Computed values

CuVO7Se2 (P21/c)
functional: r2SCAN+rVV10
nearest neighbours (V–O): 1.61 Å
nearest neighbours (Se–O): 1.68 Å
nearest neighbours (Cu–O): 1.93 Å